Simulation summary

Calculations on the gas-phase abstraction Cu(dmap)2 + OH → Cu(CH$_{3}$N(CH$_{2}$)CH$_{2}$CH(CH$_{3}$)O)(dmap) + H$_{2}$O (dmap: 1-dimethylamino-2-propoxide) with transition-state theory with Eckart tunneling on r2SCAN-D4//ωB97X-D3(BJ) (remark: not checked against measurements; spin-contaminated; overstated, as the saddle lies below the reactants) yield a log10(k$_{∞}$/cm³ molecule⁻¹ s⁻¹) at 100 °C of -9.3, a log10(k$_{∞}$/cm³ molecule⁻¹ s⁻¹) at 200 °C of -9.3, a log10(k$_{∞}$/cm³ molecule⁻¹ s⁻¹) at 300 °C of -9.7 and a log10(k$_{∞}$/cm³ molecule⁻¹ s⁻¹) at 400 °C of -10.2.
With PBEsol (partly with r2SCAN force constants) + T-matrix, we obtain for the Cr interstitial (Cr$_{\mathrm{i}}$) in 4H-carborundum (P6$_{3}$mc) (4H, charge state +1, 1 unpaired electron(s)) (remark: not checked against measurements; the defect's scattering is probably a little low; a charged defect's resonance can depend on the cell's size; leaves out scattering by the defect's spin or reorientation) a f$_{res}$,min from the phonon scattering phase shifts, sharp or broad resonance of 8.9 THz.
With LAK ΔSCF on r2SCAN geometries, we obtain for a Ti atom (bonded to 4 N at 1.98 to 2.17 Å and 2 O at 2.15 to 2.22 Å; 3.2 Å from the defect's centre; in the electrode's outer plane) at Al on N's site (2.1 Å into the amorphous Al2O3 from the electrode's outer plane) in a stack of amorphous Al$_{2}$O$_{3}$ film with TiN(001) top and bottom electrodes and 5.2 × 10¹⁴ cm⁻² of extra oxygen (remark: atoms' shifts narrowly missed their lab check; one small model of the interface; the stack has a lower, rebuilt form; includes a wider rearrangement of the stack; atoms move off their sites) a ΔBE (Ti 2p, same atom, with defect minus without) of -0.57 eV.
With ωB97M-V/SMD//B3LYP-D4, we obtain for the third transition state for Si–N bond breaking in silicon nitride wet etching by aqueous HF (cluster model SiF$_{3}$-N(SiH$_{3}$)$_{2}$) (4 further explicit waters, etchant at 1 mol/L, associative path; at this point: Si-O forms) a Si–N(leaving group) Wiberg bond index of 0.47, an IAO net charge q(Si) of the central atom of 2.04 e, a partial charge on the leaving nitrogen from intrinsic atomic orbital analysis of -1.11 e and a Si-O Wiberg bond order (forming bond) of 0.05.